DFT results

ordered Hf₀.₅Zr₀.₅O₂ (Pc, no. 7), La–W defect pair (La_Hf–W_Hf), polar orthorhombic phase, Hf and Zr in alternate (001) planes, charge +1, atom: W with 7 O at 1.81 to 2.23 Å, part of the defect
functional: PBEsol ΔSCF on r2SCAN geometries
remark: such values missed their lab check, which had only other elements
W 4f core-level shift with respect to W_Hf in the +2 charge state: -0.16 eV

metal–insulator–metal stack of o-Hf₀.₅Zr₀.₅O₂ and two W(001) contacts, enriched in oxygen by 6.0 atoms per nm², W atom (bonded to 1 O at 2.29 Å and 11 W at 2.72 to 3.32 Å; 2.9 Å from the defect's centre; 1.4 Å into the electrode from the electrode's outer plane that the polarization points towards) at a W vacancy (in the electrode's outer plane that the polarization points towards) in a stack
functional: PBEsol ΔSCF on r2SCAN geometries
remark: atoms' shifts narrowly missed their lab check; one small model of the interface; the stack has a lower, rebuilt form; includes a wider rearrangement of the stack; atoms move off their sites
W 4f BE shift vs. the same atom without the defect: 0.35 eV
W 4f ΔBE, initial-state part (with defect minus without, same atom): 0.48 eV
core-hole screening contribution to the W 4f shift with respect to the same atom in the absence of the defect: -0.13 eV

W(110)/m-HfO₂(010)/W(110) MIM structure with 5.6 added oxygen atoms per nm², W atom (bonded to 10 W at 2.59 to 3.18 Å, 1 Si at 2.68 Å and 1 Hf at 3.34 Å; bonded to the added Si; in the electrode's outer plane) at Si on Hf's site (2.0 Å into the monoclinic HfO2(010) from the electrode's outer plane) in a stack
functional: PBEsol ΔSCF on r2SCAN geometries
remark: atoms' shifts narrowly missed their lab check; one small model of the interface; includes a wider rearrangement of the stack
W 4f BE shift vs. the same atom without the defect: -0.53 eV
W 4f ΔBE, initial-state part (with defect minus without, same atom): -0.55 eV
core-hole screening contribution to the W 4f shift with respect to the same atom in the absence of the defect: 0.02 eV

2H-WS₂, Ta–H defect pair (Ta_W–Hᵢ), 2H polytype, at the measured lattice, charge 0, atom: W with 1 H at 1.83 Å and 6 S at 2.39 to 2.44 Å, 1.8 Å from the defect
functional: r2SCAN ΔSCF
remark: such values missed their lab check, which had only other elements
W 4f core-level shift relative to the perfect crystal: 0.36 eV
initial-state component of the tungsten 4f XPS chemical shift, referenced to the defect-free host: 0.34 eV
final-state term of the W 4f CLS (referenced to the defect-free bulk): 0.02 eV

monoclinic HfO₂ (P2₁/c, no. 14), C–W defect pair (C_O–W_Hf), charge 0, on the O site with 3 Hf at 2.04 to 2.14 Å, atom: W with 1 C at 1.77 Å and 6 O at 2.02 to 2.47 Å, part of the defect
functional: HSE06 ΔSCF on r2SCAN geometries
remark: such values missed their lab check, which had only other elements
W 4f core-level shift with respect to W_Hf in the +2 charge state: -3.42 eV

bixbyite In₂O₃, Ga–W defect pair (Ga_In–W_In), charge +3, on the In site with 6 O at 2.13 to 2.23 Å, atom: W with 6 O at 1.85 to 2.11 Å, part of the defect
functional: HSE06 ΔSCF on r2SCAN geometries
remark: such values missed their lab check, which had only other elements
W 4f core-level shift with respect to W_In in the +3 charge state: -0.12 eV

non-crystalline HfO₂ on top of a single WSe₂ monolayer, W atom (bonded to 5 Se at 2.50 to 2.52 Å; 2.6 Å from the defect's centre; 3.1 Å into the monolayer WSe2 from the other interface) at a Se vacancy (charge -1; spin moment 1 μB; 1.6 Å into the monolayer WSe2 from the interface) in a stack
functional: r2SCAN ΔSCF on HSE06+D3(BJ) geometries
remark: atoms' shifts narrowly missed their lab check; one small model of the interface; the mean of any spin-split line
W 4f BE shift vs. the same atom without the defect: -0.70 eV